Crystal & Functional & Remark & E_ads (vs. isolated atom, negative = bound) [eV] \\
\hline
Ge_1 on Ru(10-10) & r2SCAN+rVV10 & not checked against measurements; the slab's magnetism may be an artefact & -5.829 \\
single tungsten adatom on Cu(111) whose surface layer is a quarter Cr & PBEsol & the same calculation in r2SCAN+rVV10 missed its lab check on metal adatoms; functionals disagree on its spin; the added element's arrangement is assumed & -5.792 \\